First-principles data

interstitial O in a stack of amorphous Al2O3 between Mo(110) electrodes with 6.2 more O per nm², 3.5 Å from the electrode's outer plane at interface 1, in the amorphous Al2O3, 8.9×10¹³ per cm²
functional: r2SCAN meta-GGA
remark: one site in one model; the defect moves or rebonds away from this site; only its sign was checked against measurements
electron Schottky barrier shift (positive if the effective work function rises): 0.31 eV

O vacancy in a Ti3AlC(001)/monoclinic HfO2(001)/Ti3AlC(001) stack, at interface 2, 2.0 Å away from the last atomic plane of the electrode, bonded to 1×Al and 2×Hf, 7.5×10¹³ cm⁻²
functional: HSE06 hybrid DFT
remark: one site in one model; includes a false magnetism of the electrode; only its sign was checked against measurements
electron Schottky barrier shift (positive if the effective work function rises): 0.10 eV

an O vacancy in a stack of monoclinic HfO2(001) between TaC(001) electrodes, 2.1 Å from the electrode's outer plane at interface 1, at a site bonded to 2 Hf + 1 Ta, 7.5×10¹³ per cm²
functional: DFT (PBEsol)
remark: one site in one model; includes another atom's leaving its site; only its sign was checked against measurements
electron Schottky barrier shift (positive if the effective work function rises): -0.03 eV

O vacancy in a stack of amorphous HfO2 and amorphous SiO2 between TiN(001) electrodes with 1.7 more O per nm², 2.0 Å off the electrode's outermost plane at interface 2 (with a-SiO2), site: 1 Si + 1 Ti, 8.6×10¹³ per cm²
functional: LAK
remark: one site in one model; only its sign was checked against measurements
electron Schottky barrier shift (positive if the effective work function rises): 0.19 eV

one Y atom replacing Hf in the TiN(111)/o-Hf0.5Zr0.5O2/TiN(111) structure with 5.6 added O per nm², at interface 1, 2.9 Å from the electrode's outer plane, bonded to 7 O, 6.3×10¹³ per cm²
functional: r2SCAN meta-GGA
remark: one site in one model; the oxide holds a little charge at the Fermi level; only its sign was checked against measurements
electron Schottky barrier shift (positive if the effective work function rises): 0.11 eV

interstitial H in an amorphous SiO2 stack with Mo(110) electrodes on both sides and 1.8 extra O per nm², d = 1.0 Å from the electrode's outermost plane, interface 1, 8.9×10¹³ cm^-2
functional: DFT (PBEsol)
remark: one site in one model; only its sign was checked against measurements
electron Schottky barrier shift (positive if the effective work function rises): 0.02 eV

a Ti vacancy in a stack of monoclinic HfO2(010) between TiN(001) electrodes, 4.2 Å inside the electrode from interface 1, at a site bonded to 6 N, 9.4×10¹³ per cm²
functional: HSE06 hybrid DFT
remark: one site in one model; only its sign was checked against measurements
electron Schottky barrier shift (positive if the effective work function rises): -0.01 eV

F on O's site in a stack of amorphous Al2O3 between W(110) electrodes, at interface 1, 1.9 Å away from the last atomic plane of the electrode, bonded to 1×Al and 3×W, 8.8×10¹³ cm⁻²
functional: r2SCAN meta-GGA
remark: one site in one model; only its sign was checked against measurements
electron Schottky barrier shift (positive if the effective work function rises): -0.13 eV

N on O's site in a stack of amorphous SiO2 between W(110) electrodes with 1.8 more O per nm², at interface 1, 1.3 Å away from the last atomic plane of the electrode, bonded to 1×Si and 2×W, 8.8×10¹³ cm⁻²
functional: HSE06 hybrid DFT
remark: one site in one model; only its sign was checked against measurements
electron Schottky barrier shift (positive if the effective work function rises): 0.00 eV

interstitial F atom in a symmetric Ru(0001)/amorphous HfO2/Ru(0001) structure, 2.7 Å deep in the electrode from interface 1, areal density 10.5×10¹³ cm⁻²
functional: r2SCAN meta-GGA
remark: one site in one model; only its sign was checked against measurements
electron Schottky barrier shift (positive if the effective work function rises): 0.03 eV

La_Hf substitutional defect in the Pt(111)/m-HfO2(010)/Pt(111) heterostructure, at interface 1, 2.3 Å from the electrode's outer plane, bonded to 7 O, 9.4×10¹³ per cm²
functional: HSE06 hybrid DFT
remark: one site in one model; includes another atom's leaving its site; run without spin; only its sign was checked against measurements
electron Schottky barrier shift (positive if the effective work function rises): 0.00 eV

orthorhombic Hf0.5Zr0.5O2 MIM capacitor with (001)-oriented W electrodes and one O replaced by F, at interface 1, 2.1 Å away from the last atomic plane of the electrode, bonded to 2×Hf and 1×W, 7.5×10¹³ cm⁻²
functional: DFT (PBEsol)
remark: one site in one model; the oxide holds a little charge at the Fermi level; only its sign was checked against measurements
electron Schottky barrier shift (positive if the effective work function rises): -0.05 eV

interstitial oxygen in a stack of amorphous SiO2 sandwiched between TiN(001) electrodes with 1.7 more O atoms per nm², d = 1.8 Å from the electrode's outermost plane, interface 2, 8.6×10¹³ cm^-2
functional: LAK
remark: one site in one model; only its sign was checked against measurements
electron Schottky barrier shift (positive if the effective work function rises): 0.14 eV

interstitial oxygen in an a-HfO2 stack contacted on both sides by TaN(001) electrodes, d = 1.9 Å from the electrode's outermost plane, interface 2, 8.0×10¹³ cm^-2
functional: r2SCAN meta-GGA
remark: one site in one model; includes a wider rearrangement of the stack; only its sign was checked against measurements
electron Schottky barrier shift (positive if the effective work function rises): -0.12 eV

V_N in an a-Ta2O5 stack with TiN(001) electrodes on both sides and 5.2 excess O/nm², N = 8.6×10¹³ cm⁻², inside the electrode at 4.3 Å from interface 1, first shell of 6 Ti
functional: LAK
remark: one site in one model; only its sign was checked against measurements
electron Schottky barrier shift (positive if the effective work function rises): 0.05 eV

N replacing O in the TaN(001) / a-Al2O3 / TaN(001) stack, at interface 1, 2.1 Å away from the last atomic plane of the electrode, bonded to 2×Al and 1×Ta, 8.0×10¹³ cm⁻²
functional: HSE06 hybrid DFT
remark: one site in one model; only its sign was checked against measurements
electron Schottky barrier shift (positive if the effective work function rises): 0.28 eV

O interstitial in an electrode/dielectric/electrode stack of (010)-oriented monoclinic HfO2 between Mo(110), d = 1.4 Å from the electrode's outermost plane, interface 2, 9.4×10¹³ cm^-2
functional: HSE06 hybrid DFT
remark: one site in one model; only its sign was checked against measurements
electron Schottky barrier shift (positive if the effective work function rises): 0.11 eV

O on N's site in a stack of monoclinic ZrO2(010) between TiN(001) electrodes with 5.5 more O per nm², N = 9.2×10¹³ cm⁻², inside the electrode at 4.3 Å from interface 1, first shell of 6 Ti
functional: LAK
remark: one site in one model; only its sign was checked against measurements
electron Schottky barrier shift (positive if the effective work function rises): -0.02 eV

Si on Al's site in a stack of amorphous Al2O3 between Ru(0001) electrodes, at interface 1, 2.4 Å away from the last atomic plane of the electrode, bonded to 3×O and 2×Ru, 10.5×10¹³ cm⁻²
functional: r2SCAN meta-GGA
remark: one site in one model; only its sign was checked against measurements
electron Schottky barrier shift (positive if the effective work function rises): -0.27 eV

TaN(001)/a-SiO2/TaN(001) stack with 4.0 excess O nm⁻² and an interstitial N, d = 2.0 Å from the electrode's outermost plane, interface 1, 8.0×10¹³ cm^-2
functional: r2SCAN meta-GGA
remark: one site in one model; includes a wider rearrangement of the stack; another form of the defect shifts it differently; only its sign was checked against measurements
electron Schottky barrier shift (positive if the effective work function rises): 0.33 eV

Al substituting for Hf in a stack of monoclinic HfO2(010) sandwiched between W(110) electrodes with 5.6 extra O atoms/nm², in the m-HfO2 dielectric, 3.0 Å from the terminating plane of the electrode at interface 1, first shell of 6 O, density per area 9.4×10¹³ cm⁻²
functional: LAK
remark: one site in one model; another form of the defect shifts it differently; only its sign was checked against measurements
electron Schottky barrier shift (positive if the effective work function rises): 0.10 eV